Calculated properties

## LuGeNO2 in Imma, orthorhombic, lattice parameters set to LaGeNO2 values
DFT-PBEsol results
remark: without LO-TO splitting
highest phonon wavenumber at q = 0 (without LO–TO splitting): 641 cm^-1

## AlGaSrTe4 in P4/nbm, tetragonal
r²SCAN+D3(BJ) results
min. optical phonon freq. at Γ (imag. as negative): 42.82 cm^-1

## Al5In2Sb4As3 in R3m, rhombohedral, under an applied pressure of 1 GPa
DFT-HSE06 results
a-axis length: 4.279 Å
lattice parameter c: 73.23 Å
density: 4.619 g/cm3
mean nearest-neighbour distance: 2.553 Å
shortest Sb nearest-neighbour distance: 2.633 Å
distance from antimony to the furthest atom in its first coordination sphere: 2.809 Å

## Cu3Ir2Pt in P-6m2, hexagonal, (0001)-plane biaxial strain: +0.75%
DFT-r2SCAN results
a-axis length: 2.694 Å
lattice parameter c: 12.84 Å
density: 15.84 g/cm3
mean nearest-neighbour distance: 2.638 Å
shortest Pt nearest-neighbour distance: 2.672 Å
distance from platinum to the furthest atom in its first coordination sphere: 2.694 Å

## ScMo5 in C2/m, -1.5% biaxial strain in the (001) plane
DFT-HSE06 results
atomic volume: 15.8 A^3/atom

## PdNi2AgSn2 in Cmmm, +2.4% biaxial strain in the (100) plane
DFT-PBEsol results
remark: without LO-TO splitting
highest phonon wavenumber at q = 0 (without LO–TO splitting): 235 cm^-1

## Sc2CF2 in R-3m, rhombohedral, (0001)-plane biaxial strain: +0.75%
DFT (LDA) results
calculated bandgap: 0.97 eV

## Ag2LaSrAs2 in P-3m1, trigonal
DFT (LDA) results
remark: doubtful: it includes the strain energy of another functional's geometry
enthalpy of formation: -0.81 eV per atom

## distrontium germanide in Fm-3m, cubic
SevenNet-0 (machine-learned potential) results
G_H: 8.37 GPa
VRH Young's modulus: 22.54 GPa
C11: 49.08 GPa
C12: 12.17 GPa
C44: 4.61 GPa
ν_H: 0.346

## SbAsO4 in I41/a, tetragonal
DFT-PBEsol results
conduction-band effective mass: 0.57 m₀

## Pb6S3SeTe2 in C2/m, monoclinic, sheared by +5.4% between the [010] and [100] axes
optB86b-vdW results
calculated bandgap: 0.35 eV

## NbHfC2 in R3m, rhombohedral
DFT-PBEsol results
near-Fermi-level density of states (DOS, window half-width ≈ 0.2 eV): 0.502 states/eV per atom
mean magnitude of the group velocity on the Fermi surface: 3.080 10⁵ m/s
G_H: 135.7 GPa
VRH Young's modulus: 348.0 GPa
C11: 473.3 GPa
C12: 146.0 GPa